{"formula": "vacuum-separated HfO2 (011) slab containing 8 cation planes and constructed from the non-centrosymmetric orthorhombic structure (space group Pca2_1)", "case": "polar axis c, with 2 × (F⁻ added on the positive face and O replaced by F on the negative face) per 37 Å² cell", "xc": "r²SCAN+rVV10", "remark": "not checked against measurements; it may have no barrier to the lower form; only metastable", "⟨M–F⟩ bond length of 2-coordinated F at the positive polar (P⁺) termination [Å]": 2.19, "⟨q_Bader⟩ of F_2c at the positive polar surface [e]": -0.78, "⟨M–O⟩ bond length of 3-coordinated O at the positive polar (P⁺) termination [Å]": 2.10, "⟨q_Bader⟩ of O_3c at the positive polar surface [e]": -1.29}
{"formula": "hydroxylated α-cristobalite SiO2(101) (single silanols, 4.9 OH/nm²)", "case": "Sb atom (in C6H19N3Sb; bonded to 3 N, and to O of the surface) of reacted Sb(NMe2)3 (turned into C6H19N3Sb (with H from the slab, on O)), coverage 0.61 per nm²", "xc": "PBEsol ΔSCF on r²SCAN+rVV10 geometries", "remark": "not checked against measurements; other products may be lower; less sure, as electrons probably drifted into a level that the hole pulls down", "core-level Sb 3d5/2 binding-energy shift (relative to Sb bonded to 3 N in gaseous Sb(NMe2)3) [eV]": 0.52}
{"formula": "InGaZnO4 in the amorphous phase", "case": "Ga atom (bonded to 4 O; 2.78 Å from the defect) at interstitial H (charge -1; as H on metal; nearest metals In at 1.9 Å, In at 1.9 Å, Ga at 2.8 Å, Ga at 2.8 Å and Zn at 3.2 Å)", "xc": "r²SCAN", "remark": "such values missed their lab check; a learned potential made the glass; usually not the lowest form at this charge; includes a lasting rearrangement of the glass", "C_Q(⁷¹Ga) [MHz]": -11.1, "η_Q": 0.35}
{"formula": "beta-Ga2O3", "case": "Ge-vacancy pair (Ge_Ga–V_Ga), in its lowest form at each charge", "xc": "HSE06", "remark": "not checked against measurements", "lowest eigenvalue of the elastic dipole tensor in charge state -2, with the Fermi level at the VBM (positive for lattice expansion) [eV]": -13.5, "median eigenvalue of P_ij for q = -2 and E_F = E_v (positive = lattice expansion) [eV]": 4.8, "largest principal elastic dipole component, q = -2, Fermi level referenced to and set at the VBM (positive sign for lattice dilation) [eV]": 6.8}
{"formula": "substrate-free Hf0.5Zr0.5O2 film 6 cation layers thick, cut parallel to the (001) plane of the tetragonal P42/nmc crystal", "case": "indexed on a 3.6 × 3.6 × 5.2 Å cell, Hf and Zr in alternate planes, in-plane lattice relaxed, with areas as cut, bare", "xc": "PBEsol on r²SCAN+rVV10 geometries", "remark": "not checked against measurements", "parent bulk phase energy with the monoclinic (P21/c) bulk set to zero [meV per cation]": 106.7}
{"formula": "SiHCl3 adsorbed on Ru(0001), with a full layer of H in fcc hollows", "case": "coverage 0.99 per nm², intact", "xc": "r²SCAN+rVV10", "remark": "not checked against measurements", "electronic adsorption energy ΔE_ads, exothermic negative [eV]": -0.42}
{"formula": "gas-phase dissociative electron attachment e⁻ + InCl2(NMe3) → InCl(NMe3) + Cl⁻", "xc": "r²SCAN-D4//ωB97X-D3(BJ)", "remark": "not checked against measurements", "thermochemical threshold E_th(0 K) [eV]": -1.00}
{"formula": "clean Si(100)-p(2×2) surface with asymmetric dimers", "case": "C atom (bonded to 2 C and O) of intact adsorbed acetylacetone (enol), coverage 0.85 per nm²", "xc": "r²SCAN+rVV10", "remark": "at best metastable, as a reacted form is lower", "smallest bonded C–C distance [Å]": 1.34, "d_max(C–C) [Å]": 1.49, "bonded C–O distance [Å]": 1.38, "z − z(top heavy atom of the adsorbate-free surface) [Å]": 2.2}
{"formula": "isolated Ba⁰–Hg⁰ atom pair", "case": "lowest electronic state found", "xc": "scalar-relativistic r²SCAN", "HOMO energy at 0.9 Å [eV]": -2.49, "HOMO energy at 1 Å [eV]": -2.56, "HOMO energy at 1.1 Å [eV]": -2.90, "HOMO energy at 1.2 Å [eV]": -3.10, "HOMO energy at 1.3 Å [eV]": -3.17, "HOMO energy at 1.4 Å [eV]": -3.16}
{"formula": "aqueous-phase [VO2(H3SiO4)(OH)]−", "case": "tetrahedral, singlet, ligand bound by 1 O, protonated at O ×3; ligand, in any protonation state: silicate", "xc": "ωB97M-V/SMD//B3LYP-D4 with 12 explicit outer waters", "net intrinsic atomic orbital charge of the outer-sphere water molecules [e]": -0.06}